Computed values

r²SCAN gives the point defect Ag_Zn (site 3 of 3) in Mg2Zn3Te5 (Cm) (1/9 substitution) (remark: doubtful: it includes the strain energy of another functional's geometry) a substitution energy of 1.5 eV.
PET-OMat-S (machine-learned potential) gives the point defect Sb_Sn in ZrNi4Sn (F-43m) (1/4 substitution) a substitution energy of 0.3 eV.
PET-OMat-S (machine-learned potential) gives the point defect Sb_Sn (site 2 of 3) in CdSn5O6 (Pmm2) (1/10 substitution) a substitution energy of 0.5 eV.
r²SCAN gives the point defect Li_Mg (3-fold site) in Mg2AsI (P3m1) (-0.75% biaxial strain in the (0001) plane (indexed on the ordered cell), 1 in 18) a substitution energy of 1.1 eV.
LDA predicts that Al substituting for Cu in SnCuO2 (P4mm) (1 in 8) (remark: doubtful: it includes the strain energy of another functional's geometry) has a substitution energy of -4.5 eV.
MACE-MPA-0+D3(BJ) (machine-learned potential) gives the point defect O_N (site 3 of 3) in Ga2Al2N3P (Pm) (1/12 substitution) a substitution energy of -1.7 eV.
r2SCAN+rVV10+SOC gives As substituting for S in Pb3S2Se (I4/mmm) (1 in 10) (remark: doubtful: it includes the strain energy of another functional's geometry) a substitution energy of 1.7 eV.
SevenNet-0 (machine-learned potential) gives the point defect S_As (site 2 of 5) in In5GaPAs5 (P3m1) (1/15 substitution) a substitution energy of -0.4 eV.